Task: estimate the r2SCAN+rVV10 with HSE06 band edges result for a vacancy on the tellurium sublattice in AgHg2AlTe4 (space group I-42m) (in the growth limit that most favours this defect).
Answer: formation energy with Fermi level at valence band top (charge +2) 1.02 eV and formation energy with Fermi level at valence band top (charge 0) 1.39 eV

Task: estimate the r2SCAN result for the Ti2MoSn(100) surface (space group P4/mmm) (outermost layer MoSn, subsurface 2 Ti).
Answer: work function 4.15 eV